compound & space group & method & magnetic moment per atom [μB per atom] \\
\hline
RbFeSe$_{2}$ & Immm, no. 71 & r2SCAN+rVV10 & 0.00 \\
Ba$_{5}$In$_{3}$Ga$_{2}$Bi & P-6m2, no. 187 & r²SCAN & 0.00 \\
LaMg$_{2}$Si$_{2}$H & P4/mmm, no. 123 & r²SCAN & 0.00 \\
MgGa$_{2}$Br$_{8}$ & P-1, no. 2 & r2SCAN+rVV10 & 0.00 \\